[r²SCAN] chalcopyrite MgSiP₂, Mg-site Hf (Hf_Mg), 1 in 10: a-axis length = 5.710 Å, ⟨dNN⟩ (dopant site, 4-fold coordination) = 2.532 Å, relative change in mean atomic volume = 0.403 %
[rev-vdW-DF2] InGaS2 in Cm, sheet, 1 layer: calculated E_gap = 1.93 eV
[LDA] NpCo2 in Fd-3m, neutral Co vacancy, 24-atom cell: electronic density of states near the Fermi level (within about 0.4 eV) = 2.173 states/eV per atom, spin polarisation in the vicinity of the Fermi level = 18.29 %, net spin magnetisation per cell = 10.73 Bohr magnetons, largest single-site spin moment (m_max) = 1.892 Bohr magnetons
[r²SCAN] RhBr₃ in C2/m, free-standing 2D crystal, 3 layers: calculated E_gap = 1.61 eV
[r2SCAN+rVV10] (001)-oriented CoLa₃ surface in Pnma, 9.7 Å film: workfunction = 2.52 eV
[HISS] SnHfMn₂O₆ in R3: calculated largest energy gap near the Fermi level = 4.588 eV, calculated highest occupied to lowest unoccupied eigenvalue gap = 4.588 eV, largest single-site spin moment (m_max) = 4.388 Bohr magnetons
[mBEEF] wakefieldite (VYO₄), Y-site Rh (Rh_Y), 1 in 6: net spin magnetisation per cell = 4 Bohr magnetons, largest single-site spin moment (m_max) = 2.849 Bohr magnetons
[TASK] Ge₃Si₂ in I4₁/amd: calculated largest energy gap near the Fermi level = 0.869 eV, calculated highest occupied to lowest unoccupied eigenvalue gap = 0.869 eV [observed: Si0.4Ge0.6 (alloy, amorphous): optical gap = 1.41 eV (film, hydrogenated alloy)]